AlCTaZr [P63mc] was studied in HSE12, where its electronic DOS in a window of about ±0.2 eV centered on the Fermi energy equals 0.250 states/eV per atom. AsLaRu2Si [I4mm] (ε_biax = +1% in the (001) plane) was studied in LAK, where its electronic DOS in a window of about ±0.2 eV centered on the Fermi energy equals 0.405 states/eV per atom, its ΔE vs. the undeformed cell equals 3.255 meV atom⁻¹ and its average in-plane stress (tensile positive) equals 2.866 GPa. AuCu2In2 [P3m1] was studied in r2SCAN, where its electronic DOS in a window of about ±0.2 eV centered on the Fermi energy equals 0.248 states/eV per atom, its Drude ħω_p (rms average over x, y and z) equals 6.875 eV, its in-plane Drude plasma frequency equals 7.378 eV, its intraband plasma energy for polarisation parallel to the c axis equals 5.739 eV, its direction-averaged ρλ equals 12.22 10⁻¹⁶ Ω m² and its resistivity–mean free path product in the basal plane equals 10.97 10⁻¹⁶ Ω m². Within r2SCAN, Cu6GeLi [P-6m2] (cell parameters taken from PdCu6Ge) is found to have an electronic DOS in a window of about ±0.2 eV centered on the Fermi energy of 0.275 states/eV per atom. CGe3Si3Sn [R3m] was studied in r2SCAN, where its electronic DOS in a window of about ±0.2 eV centered on the Fermi energy equals 0.025 states/eV per atom. OSc3Sn [Pm-3m] was studied in HISS, where its electronic DOS in a window of about ±0.2 eV centered on the Fermi energy equals 0.872 states/eV per atom. Within PBEsol, PrRhSi [P4/nmm] is found to have an electronic DOS in a window of about ±0.2 eV centered on the Fermi energy of 2.097 states/eV per atom, a DOS spin polarization near E_F of 86.30 % and a maximum local spin moment of 2.068 μB. AuIrTa [Imm2] was studied in r2SCAN, where its electronic DOS in a window of about ±0.2 eV centered on the Fermi energy equals 0.457 states/eV per atom, its mean Fermi velocity ⟨v_F⟩ equals 5.010 10⁵ m/s, its Drude ħω_p (rms average over x, y and z) equals 4.584 eV and its direction-averaged ρλ equals 13.41 10⁻¹⁶ Ω m². Al2Ir2NiZnZr3 [Amm2] (cell parameters taken from Ti3Ir2NiZnAl2) was studied in r2SCAN, where its electronic DOS in a window of about ±0.2 eV centered on the Fermi energy equals 0.459 states/eV per atom. Within rSCAN, Au3Pt [P-6m2] is found to have an electronic DOS in a window of about ±0.2 eV centered on the Fermi energy of 0.365 states/eV per atom and a mean Fermi velocity ⟨v_F⟩ of 9.507 10⁵ m/s. MgY4Zn2Al [R-3m] was studied in r2SCAN+D3(BJ), where its electronic DOS in a window of about ±0.2 eV centered on the Fermi energy equals 0.857 states/eV per atom. Within HSE06, Ni5Sn [Cmmm] is found to have an electronic DOS in a window of about ±0.2 eV centered on the Fermi energy of 0.709 states/eV per atom. Within optB88-vdW, Heusler AlNbRu2 is found to have an electronic DOS in a window of about ±0.2 eV centered on the Fermi energy of 0.078 states/eV per atom. CoIrV [P63/mmc] was studied in HSE06, where its electronic DOS in a window of about ±0.2 eV centered on the Fermi energy equals 0.432 states/eV per atom. Within PBEsol, Al4BaCaPd2 [Amm2] is found to have an electronic DOS in a window of about ±0.2 eV centered on the Fermi energy of 0.397 states/eV per atom, a G_VRH of 32.21 GPa, a modulus of elasticity (Hill average) of 80.55 GPa, a VRH Poisson's ratio of 0.250, a polycrystalline longitudinal sound velocity of 4.506 km s⁻¹ and an aggregate shear-wave velocity V_S of 2.600 km s⁻¹. Within optB88-vdW, Ge2W [I4/mmm] (+0.75% uniaxial strain parallel to [100]) is found to have an electronic DOS in a window of about ±0.2 eV centered on the Fermi energy of 0.314 states/eV per atom, a mean Fermi velocity ⟨v_F⟩ of 4.422 10⁵ m/s, a ΔE vs. the undeformed cell of 0.694 meV atom⁻¹ and a uniaxial stress (+ tensile, − compressive) of 1.897 GPa.